{"compound": "HZO", "space_group": "Pc", "method": "GGA-PBEsol", "calculated maximum bandgap in the neighbourhood of the Fermi energy [eV]": 3.966, "calculated occupied-unoccupied gap [eV]": 3.966}
{"compound": "Al4As3Sb", "space_group": "Cm", "system": "under +1.2% of biaxial strain in the (10-10) plane (on the ordered crystal's own axes)", "method": "HSE06@PBE", "calculated maximum bandgap in the neighbourhood of the Fermi energy [eV]": 1.108, "calculated occupied-unoccupied gap [eV]": 1.108}
{"compound": "K2TaSbO6", "space_group": "P4/mmm", "system": "N substituting for O (next to 1 Sb and 1 Ta), 16.7% N", "method": "r²SCAN", "remark": "doubtful", "calculated maximum bandgap in the neighbourhood of the Fermi energy [eV]": 0.510}
{"compound": "As2Te3", "space_group": "C2/m", "system": "neutral Te-on-As antisite (next to 6 Te), 30-atom cell", "method": "PBE+D3(BJ)", "remark": "doubtful: the k-points may have missed a band edge, or a crossing of bands", "calculated maximum bandgap in the neighbourhood of the Fermi energy [eV]": 0.210, "experiment": "undoped As2Te3 (C2/m): band gap 1.0 eV (298 K)"}
{"compound": "Ge3Si3N8", "space_group": "R3", "system": "neutral vacancy on the nitrogen sublattice (V_N) (next to 3 Ge), 28-atom cell", "method": "HSE", "remark": "doubtful", "calculated maximum bandgap in the neighbourhood of the Fermi energy [eV]": 1.861}
{"compound": "Zn5S4Se", "space_group": "I-4", "system": "neutral S vacancy, 30-atom cell", "method": "LAK", "calculated maximum bandgap in the neighbourhood of the Fermi energy [eV]": 2.531, "calculated occupied-unoccupied gap [eV]": 2.531}
{"compound": "SnGeO4", "space_group": "P2/c", "system": "hydrogen replacing oxygen (H_O) (next to 1 Ge and 2 Sn), 1 in 16", "method": "r²SCAN", "calculated maximum bandgap in the neighbourhood of the Fermi energy [eV]": 2.621, "calculated occupied-unoccupied gap [eV]": 0.000}
{"compound": "4H-silicon carbide", "space_group": "P63mc", "system": "neutral interstitial carbon (C_i), 32-atom cell", "method": "GFN1-xTB (tight binding)", "remark": "doubtful", "calculated maximum bandgap in the neighbourhood of the Fermi energy [eV]": 0.693, "experiment": "undoped SiC (4H, P63mc): band gap 3.3 eV (approximate)"}